First-principles data

r²SCAN gives ordered Hf₀.₅Zr₀.₅Mo₂ [F4̄3m] a plasma frequency of 5.11 eV, a rms Fermi velocity of 6.06 ×10⁵ m/s and a resistivity times mean free path of 12.1 ×10⁻¹⁶ Ω m².

r²SCAN gives Sc₂Ni₁₇ [R3̄m] a plasma frequency of 3.32 eV, a rms Fermi velocity of 2.11 ×10⁵ m/s, a resistivity times mean free path of 13.5 ×10⁻¹⁶ Ω m², a lowest plasma frequency of 3.23 eV, a highest plasma frequency of 3.49 eV and a resistivity times mean free path along best axis of 12.2 ×10⁻¹⁶ Ω m².

r²SCAN predicts that Y₄AuAl₃ [P4/mmm] has a plasma frequency of 3.30 eV, a rms Fermi velocity of 4.35 ×10⁵ m/s, a resistivity times mean free path of 21.2 ×10⁻¹⁶ Ω m², a lowest plasma frequency of 2.60 eV, a highest plasma frequency of 3.59 eV and a resistivity times mean free path along best axis of 17.8 ×10⁻¹⁶ Ω m².

r²SCAN predicts that Ba₄Bi₃O₁₁ [Amm2] has a plasma frequency of 1.30 eV, a rms Fermi velocity of 2.77 ×10⁵ m/s, a resistivity times mean free path of 83.1 ×10⁻¹⁶ Ω m², a lowest plasma frequency of 0.30 eV, a highest plasma frequency of 1.60 eV and a resistivity times mean free path along best axis of 56.4 ×10⁻¹⁶ Ω m².

r²SCAN gives WCoPt₂ [I4/mmm] a plasma frequency of 3.71 eV, a rms Fermi velocity of 3.03 ×10⁵ m/s, a resistivity times mean free path of 12.3 ×10⁻¹⁶ Ω m², a lowest plasma frequency of 2.98 eV, a highest plasma frequency of 4.02 eV and a resistivity times mean free path along best axis of 10.6 ×10⁻¹⁶ Ω m².

r²SCAN gives FeCo₃Al₂ [P4/mmm] a plasma frequency of 4.33 eV, a rms Fermi velocity of 6.16 ×10⁵ m/s, a resistivity times mean free path of 17.0 ×10⁻¹⁶ Ω m², a lowest plasma frequency of 4.32 eV, a highest plasma frequency of 4.34 eV and a resistivity times mean free path along best axis of 16.7 ×10⁻¹⁶ Ω m².

r²SCAN gives V13Fe2 [P-1] a plasma frequency of 4.27 eV, a rms Fermi velocity of 3.05 ×10⁵ m/s, a resistivity times mean free path of 9.56 ×10⁻¹⁶ Ω m², a lowest plasma frequency of 3.98 eV, a highest plasma frequency of 4.62 eV and a resistivity times mean free path along best axis of 8.43 ×10⁻¹⁶ Ω m².

r²SCAN gives SrCoNi [Imma] a plasma frequency of 3.25 eV, a rms Fermi velocity of 3.58 ×10⁵ m/s, a resistivity times mean free path of 18.9 ×10⁻¹⁶ Ω m², a lowest plasma frequency of 3.09 eV, a highest plasma frequency of 3.52 eV and a resistivity times mean free path along best axis of 14.8 ×10⁻¹⁶ Ω m².

r²SCAN predicts that Sc₈Zr₂In [C2/m] has a plasma frequency of 1.71 eV, a rms Fermi velocity of 1.49 ×10⁵ m/s, a resistivity times mean free path of 27.1 ×10⁻¹⁶ Ω m², a lowest plasma frequency of 1.59 eV, a highest plasma frequency of 1.80 eV and a resistivity times mean free path along best axis of 25.0 ×10⁻¹⁶ Ω m².

r²SCAN predicts that La₂Pd₃Si [Pmm2] has a plasma frequency of 3.22 eV, a rms Fermi velocity of 4.07 ×10⁵ m/s, a resistivity times mean free path of 20.5 ×10⁻¹⁶ Ω m², a lowest plasma frequency of 3.08 eV, a highest plasma frequency of 3.36 eV and a resistivity times mean free path along best axis of 17.5 ×10⁻¹⁶ Ω m².

r²SCAN gives FeNi8Pd3 [Pm] a plasma frequency of 4.87 eV, a rms Fermi velocity of 3.50 ×10⁵ m/s, a resistivity times mean free path of 10.7 ×10⁻¹⁶ Ω m², a lowest plasma frequency of 4.09 eV, a highest plasma frequency of 5.98 eV and a resistivity times mean free path along best axis of 5.86 ×10⁻¹⁶ Ω m².

r²SCAN predicts that NaLuPd₆O₈ [Pm3̄] has a plasma frequency of 1.07 eV, a rms Fermi velocity of 1.82 ×10⁵ m/s and a resistivity times mean free path of 87.5 ×10⁻¹⁶ Ω m².

r²SCAN gives Zr₃Mn₂Fe [P4/mmm] a plasma frequency of 4.78 eV, a rms Fermi velocity of 4.09 ×10⁵ m/s, a resistivity times mean free path of 9.47 ×10⁻¹⁶ Ω m², a lowest plasma frequency of 3.77 eV, a highest plasma frequency of 5.21 eV and a resistivity times mean free path along best axis of 8.03 ×10⁻¹⁶ Ω m².

r²SCAN predicts that Ag2PtIn [P4/mmm] has a plasma frequency of 7.18 eV, a rms Fermi velocity of 10.2 ×10⁵ m/s, a resistivity times mean free path of 10.2 ×10⁻¹⁶ Ω m², a lowest plasma frequency of 6.28 eV, a highest plasma frequency of 7.59 eV and a resistivity times mean free path along best axis of 9.55 ×10⁻¹⁶ Ω m².

r²SCAN gives Mg₆Au₅ [Immm] a plasma frequency of 6.21 eV, a rms Fermi velocity of 9.74 ×10⁵ m/s, a resistivity times mean free path of 12.9 ×10⁻¹⁶ Ω m², a lowest plasma frequency of 5.80 eV, a highest plasma frequency of 6.46 eV and a resistivity times mean free path along best axis of 12.0 ×10⁻¹⁶ Ω m².

r²SCAN predicts that Sc₁₀Ga₃Te₃ [P6̄2m] has a plasma frequency of 1.63 eV, a rms Fermi velocity of 1.92 ×10⁵ m/s, a resistivity times mean free path of 40.0 ×10⁻¹⁶ Ω m², a lowest plasma frequency of 1.49 eV, a highest plasma frequency of 1.87 eV and a resistivity times mean free path along best axis of 34.3 ×10⁻¹⁶ Ω m².

r²SCAN gives La5AuGa2 [I4/mcm] a plasma frequency of 2.09 eV, a rms Fermi velocity of 2.34 ×10⁵ m/s, a resistivity times mean free path of 29.0 ×10⁻¹⁶ Ω m², a lowest plasma frequency of 1.49 eV, a highest plasma frequency of 2.34 eV and a resistivity times mean free path along best axis of 23.9 ×10⁻¹⁶ Ω m².

r²SCAN gives Ba₂In₅Ge₃ [P4̄m2] a plasma frequency of 4.10 eV, a rms Fermi velocity of 7.52 ×10⁵ m/s, a resistivity times mean free path of 23.9 ×10⁻¹⁶ Ω m², a lowest plasma frequency of 0.99 eV, a highest plasma frequency of 4.97 eV and a resistivity times mean free path along best axis of 16.4 ×10⁻¹⁶ Ω m².

r²SCAN predicts that Sr₈MgPt₂ [C2/m] has a plasma frequency of 2.07 eV, a rms Fermi velocity of 2.69 ×10⁵ m/s, a resistivity times mean free path of 34.1 ×10⁻¹⁶ Ω m², a lowest plasma frequency of 1.97 eV, a highest plasma frequency of 2.24 eV and a resistivity times mean free path along best axis of 30.1 ×10⁻¹⁶ Ω m².

r²SCAN gives NiPdIn4 [I4/mcm] a plasma frequency of 5.81 eV, a rms Fermi velocity of 7.74 ×10⁵ m/s, a resistivity times mean free path of 12.0 ×10⁻¹⁶ Ω m², a lowest plasma frequency of 4.94 eV, a highest plasma frequency of 6.20 eV and a resistivity times mean free path along best axis of 11.0 ×10⁻¹⁶ Ω m².

r²SCAN gives Ti₁₂In₃Bi [Pmmm] a plasma frequency of 2.26 eV, a rms Fermi velocity of 2.19 ×10⁵ m/s, a resistivity times mean free path of 22.5 ×10⁻¹⁶ Ω m², a lowest plasma frequency of 2.22 eV, a highest plasma frequency of 2.31 eV and a resistivity times mean free path along best axis of 21.1 ×10⁻¹⁶ Ω m².

r²SCAN predicts that Ca₃Mg₂Sn₄ [C2/m] has a plasma frequency of 2.46 eV, a rms Fermi velocity of 5.64 ×10⁵ m/s, a resistivity times mean free path of 47.5 ×10⁻¹⁶ Ω m², a lowest plasma frequency of 1.57 eV, a highest plasma frequency of 2.92 eV and a resistivity times mean free path along best axis of 35.5 ×10⁻¹⁶ Ω m².

r²SCAN gives La2Rh2Sn3 [C2/m] a plasma frequency of 3.47 eV, a rms Fermi velocity of 4.13 ×10⁵ m/s, a resistivity times mean free path of 18.2 ×10⁻¹⁶ Ω m², a lowest plasma frequency of 2.89 eV, a highest plasma frequency of 4.19 eV and a resistivity times mean free path along best axis of 13.1 ×10⁻¹⁶ Ω m².

r²SCAN gives Ti2NiGa [P4/mmm] a plasma frequency of 3.82 eV, a rms Fermi velocity of 3.94 ×10⁵ m/s, a resistivity times mean free path of 14.3 ×10⁻¹⁶ Ω m², a lowest plasma frequency of 2.63 eV, a highest plasma frequency of 4.29 eV and a resistivity times mean free path along best axis of 10.9 ×10⁻¹⁶ Ω m².

r²SCAN gives La₂Pd₄GaSi₃ [P4̄m2] a plasma frequency of 4.26 eV, a rms Fermi velocity of 4.86 ×10⁵ m/s, a resistivity times mean free path of 14.1 ×10⁻¹⁶ Ω m², a lowest plasma frequency of 2.80 eV, a highest plasma frequency of 4.82 eV and a resistivity times mean free path along best axis of 11.0 ×10⁻¹⁶ Ω m².

r²SCAN predicts that Sc₃Ni₂PdGa₃ [P6̄2m] has a plasma frequency of 3.85 eV, a rms Fermi velocity of 4.01 ×10⁵ m/s, a resistivity times mean free path of 14.6 ×10⁻¹⁶ Ω m², a lowest plasma frequency of 2.88 eV, a highest plasma frequency of 5.29 eV and a resistivity times mean free path along best axis of 7.50 ×10⁻¹⁶ Ω m².

r²SCAN predicts that V₆Mn₂Al [C2/m] has a plasma frequency of 2.93 eV, a rms Fermi velocity of 2.23 ×10⁵ m/s, a resistivity times mean free path of 13.7 ×10⁻¹⁶ Ω m², a lowest plasma frequency of 1.68 eV, a highest plasma frequency of 4.33 eV and a resistivity times mean free path along best axis of 6.55 ×10⁻¹⁶ Ω m².

r²SCAN predicts that Ti3Rh2IrGa3 [P-62m] has a plasma frequency of 1.68 eV, a rms Fermi velocity of 2.52 ×10⁵ m/s, a resistivity times mean free path of 50.8 ×10⁻¹⁶ Ω m², a lowest plasma frequency of 1.60 eV, a highest plasma frequency of 1.72 eV and a resistivity times mean free path along best axis of 49.8 ×10⁻¹⁶ Ω m².

r²SCAN predicts that LaGa₂Al₂ [I4/mmm] has a plasma frequency of 5.21 eV, a rms Fermi velocity of 6.97 ×10⁵ m/s, a resistivity times mean free path of 13.3 ×10⁻¹⁶ Ω m², a lowest plasma frequency of 4.76 eV, a highest plasma frequency of 6.02 eV and a resistivity times mean free path along best axis of 10.0 ×10⁻¹⁶ Ω m².

r²SCAN predicts that BaMgAg₃ [P6₃/mmc] has a plasma frequency of 4.63 eV, a rms Fermi velocity of 6.80 ×10⁵ m/s, a resistivity times mean free path of 16.7 ×10⁻¹⁶ Ω m², a lowest plasma frequency of 4.36 eV, a highest plasma frequency of 4.77 eV and a resistivity times mean free path along best axis of 15.4 ×10⁻¹⁶ Ω m².

r²SCAN predicts that ScAgAu₂ [Pmmn] has a plasma frequency of 5.25 eV, a rms Fermi velocity of 6.60 ×10⁵ m/s, a resistivity times mean free path of 12.5 ×10⁻¹⁶ Ω m², a lowest plasma frequency of 4.47 eV, a highest plasma frequency of 5.63 eV and a resistivity times mean free path along best axis of 11.0 ×10⁻¹⁶ Ω m².

r2SCAN+rVV10 predicts that Ag₃Br₃F [Cmcm] has a plasma frequency of 2.54 eV, a rms Fermi velocity of 3.34 ×10⁵ m/s, a resistivity times mean free path of 28.3 ×10⁻¹⁶ Ω m², a lowest plasma frequency of 0.45 eV, a highest plasma frequency of 4.10 eV and a resistivity times mean free path along best axis of 11.3 ×10⁻¹⁶ Ω m².